Formula  Case  Functional  Remark  Initial-state O 1s binding-energy shift (relative to its element's mean in the defect-free film) [eV]  Initial-state O 1s binding-energy shift (relative to the same atom without the defect) [eV]
amorphous In-Ga-Zn oxide (In:Ga:Zn = 1:3:2)  O atom (bonded to 1 In, 1 Ga and 1 Zn; 2.55 Å from the defect) at interstitial H (charge -1; as a hydroxyl; nearest metals Zn at 2.4 Å, Zn at 2.4 Å, Zn at 2.4 Å, Ga at 2.6 Å and In at 2.7 Å)  DFT (r2SCAN)  not checked against measurements; a learned potential made the glass; metals trap two of the electrons, and in HSE06 such forms are almost never as stable as charge +1; includes a lasting rearrangement of the glass; without the cell's charged background, about 0.2 eV higher per unit of positive charge; with the core hole its sign may differ  -0.16  -0.01
amorphous gallium-zinc oxide (1:1 Ga:Zn)  O atom (bonded to 2 Ga and 1 Zn; 2.75 Å from the defect) at interstitial H (charge -1; as H on metal; nearest metals Zn at 1.6 Å, Zn at 1.8 Å, Ga at 3.1 Å, Ga at 3.1 Å and Zn at 3.3 Å)  DFT (r2SCAN)  not checked against measurements; a learned potential made the glass; usually not the lowest form at this charge; without the cell's charged background, about 0.2 eV higher per unit of positive charge; with the core hole its sign may differ  -0.14  -0.07
amorphous gallium-zinc oxide (5:1 Ga:Zn)  O atom (bonded to 2 Ga and 1 Zn; 3.84 Å from the defect) at an O vacancy holding two H (charge +2; as one H on metal and a hydroxyl; the missing O was bonded to 3 Ga; nearest metals Ga at 1.8 Å, Ga at 2.0 Å, Ga at 2.2 Å, Ga at 3.1 Å and Zn at 3.6 Å)  DFT (r2SCAN)  not checked against measurements; a learned potential made the glass; without the cell's charged background, about 0.2 eV higher per unit of positive charge; with the core hole its sign may differ  0.27  0.31
In-Ga-Zn oxide (amorphous, 1:3:6 metal atomic ratio)  O atom (bonded to 1 Ga and 3 Zn; 2.96 Å from the defect) at interstitial H (charge -1; as H on metal; nearest metals Zn at 1.7 Å, Zn at 1.7 Å, Zn at 3.1 Å, Zn at 3.1 Å and Zn at 3.3 Å)  DFT (r2SCAN)  not checked against measurements; a learned potential made the glass; usually not the lowest form at this charge; without the cell's charged background, about 0.2 eV higher per unit of positive charge; with the core hole its sign may differ  0.39  0.08